PbGa₂Y₃Ge (space group #8) by HSE06 => calculated band gap 0.00 eV
B2 CoSi, -4.5% equibiaxial strain in (001), other strain components zero by GW (G0W0@PBEsol) => density of states within about 0.2 eV of the Fermi level 0.633 states/eV per atom, spin polarisation near the Fermi level -34.98 %
Ga3BN3P (space group Cm) by r2SCAN => density of states within about 0.2 eV of the Fermi level 0.019 states/eV per atom
Ba₃SeO₆ (space group #148) by r2SCAN+rVV10 => volume 15.7 Å³/atom